DFT results

Q: What does r²SCAN+rVV10 give for Sr3Y3ScTe8 (space group R-3m)?
A: The bulk modulus is 44 GPa.